First-principles data

| formula | case | method | remark | result |
|---|---|---|---|---|
| Ga₂O₃ in the amorphous state | Ga atom (bonded to 5 O; 3.89 Å from the defect) at an O vacancy (charge 0; the missing O was bonded to 3 Ga; nearest metals Ga at 1.2 Å, Ga at 1.9 Å, Ga at 2.5 Å, Ga at 3.3 Å and Ga at 3.4 Å) | LAK on r2SCAN geometries | such values missed their lab check; a learned potential made the glass; includes a lasting rearrangement of the glass | quadrupole coupling C_Q of ⁷¹Ga -9.3 MHz |
| amorphous In-Ga-Zn oxide (In:Ga:Zn = 1:3:2) | Ga atom (bonded to 4 O at 1.81 to 1.87 Å) (the higher in coupling of 2 such), defect-free, quenched sample 4 | DFT (r2SCAN) | such values missed their lab check; a learned potential made the glass | quadrupole coupling C_Q of ⁷¹Ga 19.4 MHz; field-gradient asymmetry η 0.41 |
| a-InGaZnO₄ model prepared by cooling at 3 K/ps | Ga atom (bonded to 4 O; 3.61 Å from the defect) at an O vacancy (charge 0; the missing O was bonded to 3 In; nearest metals In at 1.7 Å, In at 2.1 Å, In at 2.4 Å, Ga at 2.9 Å and Ga at 3.5 Å) | DFT (r2SCAN) | such values missed their lab check; a learned potential made the glass | quadrupole coupling C_Q of ⁷¹Ga 12.1 MHz; field-gradient asymmetry η 0.22 |
| amorphous InGaZnO_x (In/Ga/Zn molar ratio 1/2/1) | Ga atom (neighbours O at 1.86, 1.87, 1.87 and 1.88 Å; nearest metal Ga at 2.88 Å; 2.31 Å from the defect) at an O vacancy (charge +2; the missing O was bonded to 2 Ga and 1 Zn; nearest metals Zn at 2.2 Å, Ga at 2.3 Å, Ga at 2.3 Å, Ga at 3.0 Å and Ga at 3.2 Å) | LAK on r2SCAN geometries | such values missed their lab check; a learned potential made the glass | quadrupole coupling C_Q of ⁷¹Ga 9.5 MHz; field-gradient asymmetry η 0.33 |
| amorphous In-Ga-Zn oxide (In:Ga:Zn = 2:1:1) | Ga atom (bonded to 4 O; 2.33 Å from the defect) at an O vacancy holding two H (charge +2; as one H on metal and a hydroxyl; the missing O was bonded to 1 In, 1 Ga and 2 Zn; nearest metals In at 1.8 Å, Zn at 2.0 Å, Zn at 2.2 Å, Ga at 2.4 Å and Zn at 3.6 Å) | LAK on r2SCAN geometries | such values missed their lab check; a learned potential made the glass | quadrupole coupling C_Q of ⁷¹Ga 20.5 MHz |
| amorphous In-Ga-Zn oxide (In:Ga:Zn = 10:1:1) | Ga atom (bonded to 4 O; 3.61 Å from the defect) at an O vacancy holding one H (charge -1; as H on metal; the missing O was bonded to 3 In; nearest metals In at 2.1 Å, In at 2.1 Å, In at 3.1 Å, In at 3.6 Å and Ga at 3.7 Å) | LAK on r2SCAN geometries | such values missed their lab check; a learned potential made the glass; it may ionize in a larger cell; metals trap two of the electrons, and in HSE06 such forms are almost never as stable as charge +1; includes a lasting rearrangement of the glass | quadrupole coupling C_Q of ⁷¹Ga -16.2 MHz |
| a-InGaO (In:Ga = 1:5) | Ga atom (bonded to 4 O at 1.84 to 1.90 Å), sample 2, generated by quenching, no defect introduced | LAK on r2SCAN geometries | such values missed their lab check; a learned potential made the glass | quadrupole coupling C_Q of ⁷¹Ga 14.7 MHz |
| a-GaZnO (Ga:Zn = 1:1) | Ga atom (bonded to 4 O; 3.73 Å from the defect) at interstitial H (charge -1; as H on metal; nearest metals Zn at 1.6 Å, Ga at 2.2 Å, Ga at 2.4 Å, Ga at 2.9 Å and Ga at 3.0 Å) | LAK on r2SCAN geometries | such values missed their lab check; a learned potential made the glass; usually not the lowest form at this charge; the sign means little, as η is near 1 | quadrupole coupling C_Q of ⁷¹Ga 13.9 MHz |